* tetragonal YNbO4 (I41/a): r²SCAN E$_f$ -3.52 eV atom⁻¹
* Na3SmBr6 (R-3): r²SCAN E$_f$ -1.99 eV atom⁻¹
* Cu$_4$Ag$_5$ (P31m): optB88-vdW (remark: doubtful: it includes the strain energy of another functional's geometry) E$_f$ 0.11 eV atom⁻¹
* Co$_3$Fe$_2$Si$_3$ (Amm2): GGA-PBEsol E$_f$ -0.52 eV atom⁻¹